Simulation summary

Ta2SnTe6 (C2/m) by rVV10 → formation energy from the elements -0.21 eV atom⁻¹
Zr2Pt3PdSi4 (P-4m2, tetragonal), neutral Si interstitial (Si_i), 40-atom supercell by r2SCAN+SOC → DOS within ~0.4 eV of EF 0.389 states/eV per atom